Calculated properties

Within DD-r²SCAN, Co on Zr's site in monoclinic ZrO2 in P21/c (net spin 5 μB at charge +2 and 4 μB at charge +1) (remark: the same atoms are lower as another defect; the spin is unsure; the host also self-traps holes; such values missed their lab check) is found to have a vertical photoionization energy for hole emission from charge state +2 of 2.09 eV.
The N_i defect in GaN (total magnetic moment 1 μB for q = 0 and 0 μB for q = -1) was studied in HSE06 (remark: such energies were too low in their lab check), where its vertical photoionization energy for electron emission from charge state -1 equals 1.34 eV and its vertical optical emission energy, defect to valence band, charge -1 before capture equals 1.87 eV.
Within DD-r²SCAN, the P_Si-H_i associate in 4H-SiC in P63mc, #186 (cubic-like Si lattice site (k), N↑ − N↓ = 0 at charge +2 and 1 at charge +1 (moments in μB), local-minimum but not lowest-energy structure at charge +1) (remark: one charge is never the lowest (negative U); it has rearranged away from the named sites; the pair isn't bound at some charges; such values missed their lab check) is found to have a vertical photoionization energy for electron emission from charge state +1 of 2.03 eV and a vertical optical emission energy, defect to valence band, charge +1 before capture of 1.47 eV.
Within HISS, the Re_Hf defect in baddeleyite-type HfO2 (net magnetization 3 μB (q = -2), 2 μB (q = -3), metastable geometry for q = -3) (remark: one charge is never the lowest (negative U); the spin is unsure; such values missed their lab check) is found to have a vertical photoionization energy for electron emission from charge state -3 of 1.18 eV.